Calculated properties

PBE run on α′-NaV2O5 (remark: of the electrons alone, at long wavelengths) finished: refractive index (RI) = 2.62, optical birefringence = 1.35
r2SCAN run on Ba2ZnWO6 [Fm-3m], on the r2SCAN+D4 structure (remark: of the electrons alone, at long wavelengths) finished: refractive index (RI) = 2.14, optical birefringence = 0.000